{"compound": "gaseous Sc(OEt)3", "system": "name: triethoxoscandium", "method": "ωB97X-D3(BJ)", "distance from central Sc to ligand O [angstrom]": 1.879, "smallest oxygen–scandium–oxygen angle [deg]": 118, "widest angle at scandium between two Sc–O bonds [deg]": 121}